Computed values

- non-crystalline La2Si2O7, reaction Si-O + H2O → Si-OH + H-O of one molecule with one Si-O bond, for one 1.61 Å Si–O bond chosen for a low-energy transition state, attacked Si bonded to 4 O, leaving O bonded to 1 Si and 2 La at 115° and 144° to that bond: transition-state theory on r²SCAN+rVV10 (remark: not checked against measurements; a learned potential made the glass; other bonds change too; may be several orders of magnitude too high; the search is unsure in glasses with a metal; the highest of 2 saddles; the attacked bond doesn't fully break; no tunnelling or back reaction) log10(r/s⁻¹) for the per-bond rate r at 25 °C and an equilibrium gas pressure of 1 bar 3.7
- non-crystalline Ta2O5, reaction Ta-O + NH3 → Ta-NH2 + H-O of one molecule with one Ta-O bond, for cleavage of one 2.04 Å bond selected for a low transition-state energy, where the attacked Ta has 6 O neighbors and the departing O has 2 Ta neighbors, with an Ta–O–Ta angle of 110°: transition-state theory on r²SCAN+rVV10 (remark: not checked against measurements; a learned potential made the glass; other bonds change too; the search is unsure in glasses with a metal; the attacked bond doesn't fully break; no tunnelling or back reaction) log10(r/s⁻¹) for the per-bond rate r at 400 °C and an equilibrium gas pressure of 1 bar 3.3, log10(r/s⁻¹) for the per-bond rate r at 900 °C and an equilibrium gas pressure of 1 bar 4.2
- silicon (amorphous, hydrogenated, 10 at.% H, cell formula H12Si108), reaction Si-H + H2O → Si-OH + H2 of one molecule with one Si-H bond, at one 1.5 Å bond picked as typical, with the attacked Si bonded to 2 H and 2 Si, and the leaving H to 1 Si: transition-state theory on r²SCAN+rVV10 (remark: not checked against measurements; a learned potential made the glass; some cells of the glass have a lower form; may be several orders of magnitude too high; no tunnelling or back reaction) log10(r/s⁻¹) for the per-bond rate r at 25 °C and an equilibrium gas pressure of 1 bar -15.9
- amorphous SiN:H containing 20 at.% hydrogen (modeled as Si44N62H26), reaction Si-H + H2S → Si-SH + H2 of one molecule with one Si-H bond, for one typical Si–H bond of length 1.48 Å, with Si bound to 2 H and 2 N and the departing H bound to 1 Si: transition-state theory on r²SCAN+rVV10 (remark: not checked against measurements; the glass is a bond-switching model; other bonds change too; no tunnelling or back reaction) log10(r/s⁻¹) for the per-bond rate r at 400 °C and an equilibrium gas pressure of 1 bar -11.4, log10(r/s⁻¹) for the per-bond rate r at 900 °C and an equilibrium gas pressure of 1 bar -4.5
- amorphous SiBCN containing 8 atomic percent hydrogen (modeled as Si28B24N54C8H10), reaction B-N + NH3 → B-NH2 + H-N of one molecule with one B-N bond, one typical site, d(B–N) = 1.45 Å, attacked B bound to 2 N + 1 C, leaving N to 1 B + 2 Si, ∠(attacked–leaving–neighbor) = 104°, 116°: transition-state theory on r²SCAN+rVV10 (remark: not checked against measurements; the glass is a bond-switching model; other bonds change too; this glass's gap and easiest reactions may be those of defects; may be several orders of magnitude too high; the attacked bond doesn't fully break; no tunnelling or back reaction) log10(r/s⁻¹) for the per-bond rate r at 25 °C and an equilibrium gas pressure of 1 bar -43.8